Computed values

## AmCl3 (space group No. 176), V_Cl^0 center, periodic cell with 24 atoms
PBEsol+SOC results
remark: doubtful
near-Fermi-level density of states (DOS, window half-width ≈ 0.4 eV): 1.237 states/eV per atom

## Zr5Te6 (space group No. 164), Ru_Zr center (site 1 of 4), 1/15 substitution
optB86b-vdW results
near-Fermi-level density of states (DOS, window half-width ≈ 0.4 eV): 0.699 states/eV per atom

## Mo4Cr3 (space group No. 191), V_Cr^0 center, periodic cell with 28 atoms
r2SCAN+rVV10 results
near-Fermi-level density of states (DOS, window half-width ≈ 0.4 eV): 0.930 states/eV per atom

## Y2Ir3Ga (space group P63/mmc), neutral Y-on-Ir antisite, 36-atom cell
DFT-PBEsol results
near-Fermi-level density of states (DOS, window half-width ≈ 0.4 eV): 0.632 states/eV per atom

## Cr3Au5 (space group No. 65)
v2-sregTM results
remark: not the ground state
near-Fermi-level density of states (DOS, window half-width ≈ 0.4 eV): 0.744 states/eV per atom
spin polarization near E_F: 45.48 %
highest spin magnetic moment among all atomic sites: 3.769 Bohr magnetons

## α-TiAu, Sn_Ti center, 1/16 substitution
HSE12 results
near-Fermi-level density of states (DOS, window half-width ≈ 0.4 eV): 0.338 states/eV per atom

## Ga8As5N3 (space group I4/mmm)
SCAN+rVV10 results
near-Fermi-level density of states (DOS, window half-width ≈ 0.4 eV): 0.381 states/eV per atom

## Ta2Zn3Al3 (space group No. 47)
r2SCAN+rVV10 results
near-Fermi-level density of states (DOS, window half-width ≈ 0.4 eV): 0.293 states/eV per atom

## MgIn2Ga9 (space group P4/mmm)
DFT-r2SCAN results
remark: doubtful: it relaxed to a cell whose proportions differ from the given one's by over 8%
near-Fermi-level density of states (DOS, window half-width ≈ 0.4 eV): 0.398 states/eV per atom

## Hf2Si (space group I4/mcm), Y substituting for Hf, 1 in 16
DFT-PBEsol results
near-Fermi-level density of states (DOS, window half-width ≈ 0.4 eV): 0.561 states/eV per atom

## Sc8C3O (space group No. 166), Ti_Sc center (next to 3 C), 1/16 substitution
vdW-DF results
near-Fermi-level density of states (DOS, window half-width ≈ 0.4 eV): 0.699 states/eV per atom

## FeCo6NiPd (space group No. 8)
optB88-vdW results
near-Fermi-level density of states (DOS, window half-width ≈ 0.4 eV): 1.049 states/eV per atom
spin polarization near E_F: -61.74 %
highest spin magnetic moment among all atomic sites: 2.720 Bohr magnetons

## NaBi2 (space group No. 227), K_Na center, dopant: K, 25%
r2SCAN+D3(BJ) results
remark: doubtful
near-Fermi-level density of states (DOS, window half-width ≈ 0.4 eV): 0.359 states/eV per atom

## Cr4NiGaS8 (space group No. 216), Ni_Cr^0 center, periodic cell with 28 atoms
optPBE-vdW results
near-Fermi-level density of states (DOS, window half-width ≈ 0.4 eV): 0.481 states/eV per atom
spin polarization near E_F: 43.35 %
net spin magnetic moment per cell: 19.28 Bohr magnetons
highest spin magnetic moment among all atomic sites: 2.728 Bohr magnetons

## ordered Mg0.8Zn0.2Rh (space group No. 123), V_Mg^0 center (8-fold site), periodic cell with 40 atoms
DFT-HSE06 results
near-Fermi-level density of states (DOS, window half-width ≈ 0.4 eV): 0.396 states/eV per atom

## pyrite-type IrO2, Cd_Ir center, dopant: Cd, 25%
HISS results
near-Fermi-level density of states (DOS, window half-width ≈ 0.4 eV): 0.168 states/eV per atom

## RhAl3 (space group No. 194), Ga_Al center (3-fold site), 1/24 substitution
WC results
near-Fermi-level density of states (DOS, window half-width ≈ 0.4 eV): 0.227 states/eV per atom

## NbW2Mo3Co7 (space group No. 160), Co_Nb^0 center, periodic cell with 52 atoms
DFT-r2SCAN results
near-Fermi-level density of states (DOS, window half-width ≈ 0.4 eV): 1.051 states/eV per atom
spin polarization near E_F: -23.61 %
net spin magnetic moment per cell: 45.89 Bohr magnetons
highest spin magnetic moment among all atomic sites: 1.881 Bohr magnetons

## Pt7ZnSi2 (space group No. 139), Zn_Pt^0 center (12-fold site), periodic cell with 30 atoms
DFT-r2SCAN results
near-Fermi-level density of states (DOS, window half-width ≈ 0.4 eV): 0.336 states/eV per atom

## ScMo2Al3In (space group No. 42)
DFT-r2SCAN results
near-Fermi-level density of states (DOS, window half-width ≈ 0.4 eV): 0.465 states/eV per atom
G_VRH: 84.14 GPa
Young's modulus (Voigt–Reuss–Hill average): 209.9 GPa
ΔH_mix relative to ScMo2Al4 (I4/mmm) and ScMo2In4 (I4/mmm): 20.19 meV per atom
Poisson's ratio (Voigt–Reuss–Hill average): 0.247
polycrystalline longitudinal elastic wave velocity v_l: 6.509 km/s

## Fe3PdNi4 (space group No. 51), Ru_Fe center (site 3 of 3), 1/12 substitution
EV93 results
near-Fermi-level density of states (DOS, window half-width ≈ 0.4 eV): 0.830 states/eV per atom
spin polarization near E_F: -51.73 %
net spin magnetic moment per cell: 44.14 Bohr magnetons
highest spin magnetic moment among all atomic sites: 2.942 Bohr magnetons

## HfPd9Bi2 (space group P4/mmm)
DFT-PBEsol results
near-Fermi-level density of states (DOS, window half-width ≈ 0.4 eV): 0.470 states/eV per atom

## Zn2Ga3Al6 (space group No. 166), V_Zn^0 center, periodic cell with 44 atoms
DFT-r2SCAN results
near-Fermi-level density of states (DOS, window half-width ≈ 0.4 eV): 0.327 states/eV per atom

## La2CoAl8 (space group Cmmm), Hg substituting for Al (site 3 of 3), 1 in 24
DFT (LDA) results
near-Fermi-level density of states (DOS, window half-width ≈ 0.4 eV): 0.382 states/eV per atom

## Ti5TaN6 (space group No. 12), He_i^0 center, periodic cell with 36 atoms
DFT-r2SCAN results
near-Fermi-level density of states (DOS, window half-width ≈ 0.4 eV): 0.411 states/eV per atom

## La9In3C2 (space group No. 164), V_C^0 center, periodic cell with 28 atoms
DFT-PBEsol results
near-Fermi-level density of states (DOS, window half-width ≈ 0.4 eV): 0.955 states/eV per atom

## RuCu3Al4 (space group P4/mmm), neutral Cu vacancy (site 2 of 3), 32-atom cell
rev-vdW-DF2 results
near-Fermi-level density of states (DOS, window half-width ≈ 0.4 eV): 0.343 states/eV per atom

## Ca3Ni4Si4 (space group No. 217), V_Si^0 center, periodic cell with 33 atoms
HISS results
near-Fermi-level density of states (DOS, window half-width ≈ 0.4 eV): 0.357 states/eV per atom

## Au3GaAl2 (space group No. 11), Al_i^0 center, periodic cell with 24 atoms
DFT-r2SCAN results
near-Fermi-level density of states (DOS, window half-width ≈ 0.4 eV): 0.218 states/eV per atom

## Ag2Cu (space group No. 12), Cd_Ag center (site 3 of 3), 1/24 substitution
DFT-PBEsol results
near-Fermi-level density of states (DOS, window half-width ≈ 0.4 eV): 0.281 states/eV per atom

## Ta4Al2CN (space group No. 164), P_N center, 1/4 substitution
HSE12+SOC results
near-Fermi-level density of states (DOS, window half-width ≈ 0.4 eV): 0.240 states/eV per atom

## Sc5Sb3S (space group P-31m)
r2SCAN+SOC results
near-Fermi-level density of states (DOS, window half-width ≈ 0.4 eV): 0.681 states/eV per atom